Calculated properties

formula	space group	method	remark	highest Γ-point phonon frequency [cm^-1]
Au4NbMg3	P4/mmm	DFT-PBEsol	without LO-TO splitting	264
Co2YP2	I4/mmm	DFT (LDA)	without LO-TO splitting	399
HfTi2S2Se4	P3m1	rev-vdW-DF2	without LO-TO splitting	330
MoAgLiO4	I-4	DFT-PBEsol	without LO-TO splitting	864
AlHf7N2	Fm-3m	hybrid DFT (HSE06)	without LO-TO splitting	520
ZnTi3N2	P6_3/mmc	PET-MAD-S 1.6 (machine-learned potential)	without LO-TO splitting	574
NiLa2P	Pnma	SevenNet-0 (machine-learned potential)	without LO-TO splitting	263
ScLa5As6	C2/m	PET-OMAD-S (machine-learned potential)	without LO-TO splitting	165
Rb2Ge2Se5	P2_1/c	MACE-MPA-0 (machine-learned potential)	without LO-TO splitting	299
AgKIn2O2	Cm	MACE-MPA-0 (machine-learned potential)	without LO-TO splitting	389
CuInSb	F-43m	DFT-PBEsol	without LO-TO splitting	127
GaIn3Te2S2	F222	MACE-MPA-0 (machine-learned potential)	without LO-TO splitting	310